Simulation summary

With LDA, we obtain for neutral interstitial C in A15 Zr3Au (calculated in a cell of 32 atoms) a density of states within about 0.4 eV of the Fermi level of 0.971 states/eV per atom.

Calculations on a Sb substitutional on Pt (next to 2 S and 4 Se) in ordered PtS0.5Se1.5 (space group Pm, No. 6) (x_Sb = 25%) with LDA yield a density of states within about 0.4 eV of the Fermi level of 0.359 states/eV per atom.

Calculations on Ga2AlN2As (space group P3m1, No. 156) with r2SCAN yield a density of states within about 0.4 eV of the Fermi level of 0.153 states/eV per atom.

Calculations on Mo substituting for Ta in Ta (space group Im-3m) (12.5% Mo) with PBE yield a density of states within about 0.4 eV of the Fermi level of 1.215 states/eV per atom.

With AM05, we obtain for neutral interstitial H in Mg14MoGa (space group Amm2, No. 38) (calculated in a cell of 32 atoms) a density of states within about 0.4 eV of the Fermi level of 0.512 states/eV per atom.

With revPBE, we obtain for a P substitutional on Se in rocksalt yttrium monoselenide (space group Fm-3m, No. 225) (x_P = 25%) (remark: doubtful) a density of states within about 0.4 eV of the Fermi level of 0.436 states/eV per atom.

Calculations on a neutral Rh vacancy in Al2Rh (space group P4/mmm) (24-atom cell) with PBE yield a density of states within about 0.4 eV of the Fermi level of 0.403 states/eV per atom.

With PBEsol, we obtain for K substituting for La in CaCu5-type LaNi5 (space group P6/mmm) (16.7% K) a density of states within about 0.4 eV of the Fermi level of 1.129 states/eV per atom, a spin polarisation near the Fermi level of -31.84 %, a net spin moment of the cell of 8.904 μB and a largest spin moment on one atom of 0.357 μB.